Crystal & Symmetry & System & observed & Theory & Remark & γ$_{surf}$ [J m-2] \\
\hline
CsO3Cl & Pmn21 & (100) surface, 16.4 Å film & - & r²SCAN & doubtful: it includes the strain energy of another functional's geometry & 0.2 \\
WC-type MoP & - & (11$\bar{2}$0) surface, 9.7 Å slab & - & GGA-PBEsol & doubtful: it includes the strain energy of another functional's geometry & 2.7 \\
t-ZrO$_2$ & - & (100) surface, 3.6 Å slab & ZrO2 (tetragonal, P42/nmc): mean surface energy 0.9 J/m² (nanostructure, surface enthalpy, nanocrystalline samples, area from XRD crystallite size, oxide melt solution calorimetry) & GGA-PBE & doubtful: it includes the strain energy of another functional's geometry & 0.8 \\
Ni$_3$Sn$_4$ & C2/m & (001) surface, 15.0 Å slab & - & PET-OMat-S (machine-learned potential) & - & 0.8 \\
W$_2$MoSi$_6$ & C222 & (001) surface, 13.2 Å slab & - & PET-MAD-S 1.6 (machine-learned potential) & - & 1.9 \\
NaLiAl2O4 & C2/m & (010) surface, 5.7 Å film & - & GGA-PBEsol & - & 1.6 \\
Zn$_4$SSe$_2$Te & P3m1 & (11$\bar{2}$0) surface, 4.1 Å slab & - & GGA-PBE & - & 0.2 \\
Cd$_5$SSe$_2$Te$_2$ & R3m & (11$\bar{2}$0) surface, 4.5 Å slab & - & GGA-PBE & - & 0.2 \\
Ca2N & R-3m & (11-20) surface, 8.9 Å film & - & WC & doubtful: it includes the strain energy of another functional's geometry & 0.9 \\
LiSi$_2$N$_3$ & Cmc2$_1$ & (110) surface, 4.6 Å slab & - & MACE-MPA-0 (machine-learned potential) & - & 1.7 \\
MnP-type ZrTe & Pnma & (100) surface, 14.8 Å slab & - & PET-MAD-S 1.6 (machine-learned potential) & - & 1.3 \\
alpha-Al2O3 & R-3c & (0001) surface, 6.6 Å film & Al2O3 (R-3c): mean surface energy 1 J/m² (from equilibrium with liquid nickel, sessile drop) & r2SCAN+D4 & doubtful: it includes the strain energy of another functional's geometry & 1.9 \\
Ga2Al2SbAs3 & R3m & (11-20) surface, 6.2 Å film & - & LDA & doubtful: it includes the strain energy of another functional's geometry & 0.8 \\
Pb$_4$SnSe$_5$ & I4/mmm & (110) surface, 9.1 Å slab & - & PET-OMat-S (machine-learned potential) & - & 0.2 \\
IrCo$_2$Ga$_3$ & P4/mmm & (110) surface, 8.3 Å slab & - & GGA-PBEsol & - & 1.6 \\
tetragonal WSi$_2$ & - & (001) surface, 7.9 Å slab & - & r²SCAN & doubtful: it includes the strain energy of another functional's geometry & 2.6 \\
InGaPSb & R3m & (11$\bar{2}$0) surface, 4.3 Å slab & - & GGA-PBE & - & 0.2 \\
NaNbSe$_2$ & P6$_3$/mmc & (11$\bar{2}$0) surface, 7.0 Å slab & - & GGA-PBEsol & - & 1.1 \\
AlSb & F$\bar{4}$3m & (110) surface, 11.0 Å slab & - & r²SCAN & - & 0.7 \\
hexagonal close-packed Pd & - & (0001) surface, 4.6 Å slab & Pd (fcc, Fm-3m): mean surface energy 2.1 J/m² & GGA-PBEsol & - & 1.6 \\
TiCu & P4/mmm & (110) surface, 3.7 Å slab & - & LDA & - & 2.0 \\
AlGaO3 & R3c & (11-20) surface, 9.8 Å film & - & WC & doubtful: it includes the strain energy of another functional's geometry & 1.9 \\
Ta2NbN3 & P-62m & (10-10) surface, 9.0 Å film & - & optB88-vdW & doubtful: it includes the strain energy of another functional's geometry & 3.5 \\
rock-salt TiN & - & (001) surface, 4.2 Å slab & - & GGA-PBE & doubtful: it includes the strain energy of another functional's geometry & 1.3 \\
Al$_3$NPAs & P3m1 & (11$\bar{2}$0) surface, 7.3 Å slab & - & LDA & doubtful: it includes the strain energy of another functional's geometry & 0.5 \\
TiPtSi$_2$ & Pmn2$_1$ & (100) surface, 7.1 Å slab & - & GGA-PBE & - & 1.3 \\
ordered In$_{0.5}$Al$_{0.5}$N & I$\bar{4}$2d & (110) surface, 6.6 Å slab & - & PET-OMAD-S (machine-learned potential) & - & 1.8 \\
C2 Tl1 V1(11$\bar{2}$0) surface & R3m & 3.5 Å film & - & PET-OMAD-S (machine-learned potential) & - & 1.4 \\
eta-AuSn4 & Ccce & (001) surface, 13.0 Å film & - & GGA-PBE & doubtful: it includes the strain energy of another functional's geometry & 0.4 \\
SrSi2 & R-3m & (11-20) surface, 9.7 Å film & - & PW91 & doubtful: it includes the strain energy of another functional's geometry & 0.9 \\
ordered HgSe$_{0.5}$Te$_{0.5}$ & P3m1 & (11$\bar{2}$0) surface, 4.4 Å slab & - & RPBE+D3(BJ) & doubtful: it includes the strain energy of another functional's geometry & 0.4 \\
rock-salt LaTe & Fm$\bar{3}$m & (001) surface, 6.4 Å slab & - & GGA-PBEsol & - & 0.4 \\